compound; symmetry; theory; remark; total magnetic moment per atom [Bohr magnetons per atom]
SrAgO2; P4/mmm; r2SCAN+rVV10; -; 0.00
CdI2-type CaI2; P-3m1; r2SCAN; -; 0.00
Ba(OH)Cl (barium hydroxychloride); No. 186; r2SCAN+rVV10; -; 0.00
KBaHg2; No. 225; PBE; -; 0.00
YAg2Tl; No. 225; r2SCAN; -; 0.00
Mg2PtIn2; No. 123; r2SCAN; -; 0.00
Mg2Zn3Se5; I-4m2; r2SCAN; -; 0.00
Zr8Zn; No. 189; r2SCAN+rVV10; the magnetic order is undecided; 0.23
Ca5Al2Sb6; No. 55; r2SCAN; -; 0.00
ZrMoP; No. 189; r2SCAN; -; 0.00
Y2B3H; No. 166; r2SCAN; -; 0.00
Rb2AgMnCl6; No. 225; r2SCAN+U+rVV10; -; 0.40
ScPdZn; No. 63; r2SCAN; -; 0.00
KZnAsO4; No. 9; r2SCAN; -; 0.00
Hf6RuAl2; P-62m; r2SCAN; -; 0.00
LiZr2Pb; Fm-3m; r2SCAN; -; 0.00
LiAg6In; No. 225; r2SCAN; -; 0.00
Pd2AuTe3Se3; R3; r2SCAN+rVV10; -; 0.00
ScAuSb2; No. 164; r2SCAN+rVV10; -; 0.00
K4NaNb3O10; No. 8; r2SCAN; -; 0.00
CaBeBr4; No. 63; rev-vdW-DF2; -; 0.00
LiMoO3; No. 161; r2SCAN; -; 0.00
KCl4; No. 141; r2SCAN+rVV10; -; 0.00
Zr3Ni3Sb4; I-43d; r2SCAN; -; 0.00
Tl3WO3F3; No. 146; r2SCAN; -; 0.00
RbKP3; Fmmm; r2SCAN+rVV10; -; 0.00
Ca2PbF6; No. 71; HSE06; -; 0.00
InO (indium monoxide); No. 139; HSE06; -; 0.00
LuSBr; No. 59; HSE06+D3; -; 0.00
RbAuTe; No. 51; r2SCAN; -; 0.00
NaLiBeF4; No. 148; r2SCAN; -; 0.00
LiCaAlH6; No. 149; r2SCAN; -; 0.00